- ZnGaON (space group Pmc21): strained cells' stresses (r2SCAN) longitudinal modulus used as AMSET input 249 GPa
- Cs2CdSnSe4 (space group C2/c), temperature: 300: Boltzmann equation in PET-MAD, on a structure that the potential relaxed and DFT didn't MLIP-BTE ⟨κ$_{lat}$⟩ at 300 K 0.23 W/(m·K), largest principal value of the lattice thermal conductivity tensor at 300 K (machine learning interatomic potential, phonon BTE) 0.25 W/(m·K), smallest eigenvalue of κ$_{lat}$ (ML potential, phonon BTE, T = 300 K) 0.19 W/(m·K), κ$_{ph}$ anisotropy ratio (max/min, 300 K, MLFF + BTE) 1.27, isotropic average of κ$_l$ at 300 K in the absence of isotopic disorder (MLFF-based Boltzmann transport calculation) 0.23 W/(m·K), mean ratio of phonon linewidth to phonon frequency at 300 K from the Boltzmann equation with MLIP force constants 7.93 %